Calculated properties

* Cl-Ge(100)(2×1) with one Ge-Cl bond on each dimer atom, recoil ejection of Ge from the surface, kick along the outward normal to the Ge atom, which has 4 Ge-Ge bonds to the surface and lies 3.28 Å below the highest atom, 1.28 nm² cell at 0 K, one trajectory after a recoil of 10.42 eV: r2SCAN molecular dynamics restoring force on Ge at 100.35 fs 0.84 eV/Å, restoring force on Ge at 120.03 fs 0.84 eV/Å, restoring force on Ge at 141.93 fs 1.00 eV/Å, restoring force on Ge at 171.52 fs 0.93 eV/Å, restoring force on Ge at 202.78 fs 0.65 eV/Å, restoring force on Ge at 238.51 fs 0.36 eV/Å